First-principles data

r2SCAN meta-GGA run on wurtz-stannite Li2CdSnS4 finished: theoretical density = 3.39 g cm⁻³, formation energy with respect to competing phases = -11 meV per atom, cohesive energy (E_coh) = 3.43 eV/atom
r2SCAN meta-GGA run on Hf2IrGe (Pmc2_1) finished: theoretical density = 13.97 g cm⁻³, formation energy with respect to competing phases = 12 meV per atom, cohesive energy (E_coh) = 6.82 eV/atom, DOS(E_F) = 0.38 per eV per atom
r2SCAN meta-GGA run on Cu2N2ICl (Pmn2_1) finished: theoretical density = 3.87 g cm⁻³, formation energy with respect to competing phases = 18 meV per atom, cohesive energy (E_coh) = 3.58 eV/atom
r²SCAN+rVV10 run on Ag2PdCl6 (R-3) finished: theoretical density = 4.52 g cm⁻³, formation energy with respect to competing phases = -20 meV per atom, cohesive energy (E_coh) = 2.74 eV/atom
r²SCAN+rVV10 run on AgVSe2 (Cm) finished: theoretical density = 6.29 g cm⁻³, formation energy with respect to competing phases = 64 meV per atom, cohesive energy (E_coh) = 3.99 eV/atom, DOS(E_F) = 0.29 per eV per atom
r²SCAN+rVV10 run on Cs2FeCrS4 (C2) finished: theoretical density = 3.60 g cm⁻³, formation energy with respect to competing phases = 13 meV per atom, cohesive energy (E_coh) = 3.98 eV/atom
r2SCAN meta-GGA run on BiTh2N2 (I4/mmm) finished: theoretical density = 9.94 g cm⁻³, formation energy with respect to competing phases = -171 meV per atom, cohesive energy (E_coh) = 6.47 eV/atom, DOS(E_F) = 0.16 per eV per atom; vs expt.: density = 10.3 g/cm³ (U2N2Sb type, body-centered tetragonal, X-ray density)
r2SCAN meta-GGA run on LaBeB (P6_3/mmc) finished: theoretical density = 5.33 g cm⁻³, cohesive energy (E_coh) = 4.61 eV/atom, DOS(E_F) = 0.893 per eV per atom
r²SCAN+rVV10 run on KCu4Se4 (Cmmm) finished: theoretical density = 4.94 g cm⁻³, formation energy with respect to competing phases = 21 meV per atom, cohesive energy (E_coh) = 3.55 eV/atom, DOS(E_F) = 0.49 per eV per atom
r2SCAN meta-GGA run on YWO4Cl (C2/m) finished: theoretical density = 5.07 g cm⁻³, formation energy with respect to competing phases = -19 meV per atom, cohesive energy (E_coh) = 6.37 eV/atom
r2SCAN meta-GGA run on CeIrGe (Pnma) finished: theoretical density = 11.38 g cm⁻³, formation energy with respect to competing phases = -26 meV per atom, cohesive energy (E_coh) = 5.93 eV/atom, DOS(E_F) = 1.29 per eV per atom
r2SCAN meta-GGA run on LiN (Immm) finished: theoretical density = 1.93 g cm⁻³, cohesive energy (E_coh) = 3.52 eV/atom
r2SCAN meta-GGA run on LiSbF6 (R-3) finished: theoretical density = 3.96 g cm⁻³, formation energy with respect to competing phases = -151 meV per atom, cohesive energy (E_coh) = 3.92 eV/atom
r2SCAN meta-GGA run on LiV2F6 (P-31c) finished: theoretical density = 3.80 g cm⁻³, cohesive energy (E_coh) = 5.02 eV/atom, DOS(E_F) = 0.463 per eV per atom
r2SCAN meta-GGA run on TiMnBN (Cmcm) finished: theoretical density = 5.95 g cm⁻³, formation energy with respect to competing phases = 35 meV per atom, cohesive energy (E_coh) = 5.89 eV/atom, DOS(E_F) = 0.30 per eV per atom
r2SCAN meta-GGA run on Ca3Ag2 (R-3) finished: theoretical density = 3.80 g cm⁻³, formation energy with respect to competing phases = 0 meV per atom, cohesive energy (E_coh) = 2.66 eV/atom, DOS(E_F) = 0.63 per eV per atom
DFT (PBE) run on strontium selenite (SrSeO3) (P2_13) finished: theoretical density = 4.10 g cm⁻³, formation energy with respect to competing phases = 27 meV per atom, cohesive energy (E_coh) = 4.59 eV/atom
rev-vdW-DF2 run on stannane (SnH4) (I4/mmm) finished: theoretical density = 3.51 g cm⁻³, formation energy with respect to competing phases = 417 meV per atom
r2SCAN meta-GGA run on (H3O)K2(HSO4)(SO4)·H2O (P1) finished: theoretical density = 1.81 g cm⁻³, formation energy with respect to competing phases = 20 meV per atom, cohesive energy (E_coh) = 3.96 eV/atom
DFT (PBE) run on βII-lithium manganese silicate finished: theoretical density = 3.10 g cm⁻³, formation energy with respect to competing phases = 2 meV per atom, cohesive energy (E_coh) = 5.27 eV/atom
r2SCAN meta-GGA run on Li5Nb3O6F2 (Cm), spin-paired calculation finished: theoretical density = 4.31 g cm⁻³, cohesive energy (E_coh) = 5.55 eV/atom
r²SCAN+U run on Mn5O4F2 (P-4m2) finished: theoretical density = 4.32 g cm⁻³
r2SCAN meta-GGA run on La12Ni5Sn2 (Imm2) finished: theoretical density = 6.55 g cm⁻³, formation energy with respect to competing phases = 49 meV per atom, cohesive energy (E_coh) = 4.40 eV/atom, DOS(E_F) = 0.93 per eV per atom
r2SCAN meta-GGA run on ZnWTeO6 (P2_12_12) finished: theoretical density = 6.62 g cm⁻³, formation energy with respect to competing phases = 46 meV per atom, cohesive energy (E_coh) = 4.93 eV/atom